Simulation summary

At the r2SCAN+rVV10+SOC level, Zr2IrPtSi2 (Pmn21) shows a cell volume per atom of 16.0 Å3/atom. According to hybrid DFT (HSE06), a silicon-for-tellurium substitution in stannite Cu2CdSnTe4 (1 in 16) has a computed widest band gap in the vicinity of the Fermi level of 0.297 eV and a computed E_gap (HOMO-LUMO) of 0.000 eV. At the DFT (r2SCAN) level, a bromine-for-chlorine substitution in Cl1 Eu2 H3 (No. 164) (1 in 4) shows a total magnetic moment per cell of 56 Bohr magnetons and a maximum spin magnetic moment on a single atom of 6.755 Bohr magnetons. At the r2SCAN+D3(BJ) level, a titanium-for-aluminum substitution in Al2 Pd1 (No. 225) (1 in 32) (remark: doubtful) shows a density of electronic states g(E) within roughly 0.4 eV on either side of the Fermi level of 0.368 states/eV per atom.